Formula	Space group	Case	Theory	Result
zirconium tantalum nitride ZrTa2N	P4/nmm	-	r2SCAN meta-GGA	computed band-gap energy (incl. SOC) 0.00 eV
Sc0.1In0.9NbO4	P2/c	random alloy	HSE06 hybrid DFT	computed band-gap energy (incl. SOC) 4.83 eV; computed E_g (direct) 4.98 eV; computed bandgap bowing coefficient b 0.64 eV
InxAl1−xN (x = 0.633)	P6_3mc	random solid solution	HSE06 hybrid DFT	computed band-gap energy (incl. SOC) 1.94 eV; computed bandgap bowing coefficient b 2.33 eV
AlSb1−xPx (x = 0.509)	F-43m	random solid solution	HSE06 hybrid DFT	computed band-gap energy (incl. SOC) 1.55 eV; computed bandgap bowing coefficient b 1.58 eV; E_g bowing b including spin-orbit effects 1.63 eV
Ag1.125Cu1.875PS4	Pmn2_1	random solid solution	HSE06 hybrid DFT	computed band-gap energy (incl. SOC) 2.30 eV; computed E_g (direct) 2.38 eV; computed bandgap bowing coefficient b 0.40 eV
Zr2Ir6B	Fm-3m	-	r2SCAN meta-GGA	computed band-gap energy (incl. SOC) 0.00 eV
(AgxCu1−x)2CdGeS4 (x = 0.125)	Pmn2_1	random solid solution	HSE06 hybrid DFT	computed band-gap energy (incl. SOC) 1.64 eV; computed bandgap bowing coefficient b 0.37 eV
InxAl1−xAs (x = 0.889)	F-43m	random solid solution	HSE06 hybrid DFT	computed band-gap energy (incl. SOC) 0.57 eV; computed bandgap bowing coefficient b 0.33 eV
YNbxTa1−xO4 (x = 0.5)	C2/c	random solid solution	HSE06 hybrid DFT	computed band-gap energy (incl. SOC) 5.30 eV; computed E_g (direct) 5.57 eV; computed bandgap bowing coefficient b 0.79 eV
GaSb1−xAsx (x = 0.244)	F-43m	random solid solution	HSE06 hybrid DFT	computed band-gap energy (incl. SOC) 0.63 eV; computed bandgap bowing coefficient b 1.08 eV